Computed values

Er-doped antipolar orthorhombic Pbca ZrO₂ with 6.25% Er on the cation sites and 1.56% charge-compensating O vacancies on the O sites, polar-phase (111) in-plane lattice, ε∥ = +2%, this phase in its lowest-energy epitaxial orientation, single quasirandom Zr₃₀Er₂O₆₃ supercell by HSE06 on r2SCAN+rVV10 geometries (remark: not checked against measurements; 4f levels left out) -> calculated bandgap (counting any defect levels) 5.08 eV
a-InGaO (In:Ga = 1:2), O atom (neighbours Ga at 1.83 Å (which has 3 O), Ga at 1.85 Å (4 O), Ga at 2.19 Å (4 O); 1.78 Å from the defect) at an O vacancy holding one H (charge 0; as H on metal; the missing O was bonded to 3 Ga; nearest metals Ga at 1.6 Å, Ga at 2.2 Å, Ga at 2.6 Å, Ga at 2.8 Å and Ga at 3.1 Å) by LAK on r2SCAN geometries (remark: a learned potential made the glass; this form is never the stable one in HSE06) -> local s spin magnetization inside the PAW sphere 0.006 electrons, atomic p spin population (PAW sphere) 0.085 electrons
otherwise clean Ge(001)-(2×1) surface, reaction CH(CH3)2* → H* + C3H6(g) (β-hydride elimination; the group's β H atom goes to a surface Ge atom that is two bonds from its site) at the two atoms of one dimer (Ge-CH(CH3)2 and Ge-H), 2.56 nm² surface cell by RPBE//r2SCAN+rVV10 (remark: not checked against measurements) -> ΔE to the non-interacting products (reaction energy) 1.13 eV, reaction energy, final state = products on the surface before desorption 1.11 eV, desorption energy of the volatile product 0.01 eV
wurtzite GaN in P6₃mc, V_Ga–Be_Ga center, charge -2, spin 1, about C1 symmetry, nucleus: N with 1 Be at 1.76 Å and 2 Ga at 1.92 to 1.93 Å, with the most spin by r2SCAN on HSE06 geometries (remark: in a test radical the isotropic part was over 25% off the all-electron value) -> ¹⁴N isotropic hyperfine coupling constant 28.6 MHz, dipolar hyperfine coupling T of ¹⁴N (A∥ = A_iso + 2T) 19.3 MHz